DFT results

## amorphous InGaZnO4 cooled from the melt at 3 K/ps, In atom (neighbours O at 2.07, 2.08, 2.15, 2.19 and 2.30 Å; nearest metal Ga at 3.04 Å; 4.04 Å from the defect) at an O vacancy (charge +1; the missing O was bonded to 1 In, 1 Ga and 1 Zn; nearest metals Ga at 1.9 Å, In at 2.1 Å, Zn at 2.2 Å, Ga at 3.6 Å and Ga at 3.7 Å)
LAK on r2SCAN geometries results
remark: not checked against measurements; a learned potential made the glass; the isotropic part lacks core polarization; this form is never the stable one in HSE06
isotropic ¹¹⁵In hyperfine coupling: 35.0 MHz
principal ¹¹⁵In hyperfine value (smallest in size): 34.6 MHz
principal ¹¹⁵In hyperfine value (middle in size): 34.9 MHz
principal ¹¹⁵In hyperfine value (largest in size): 35.4 MHz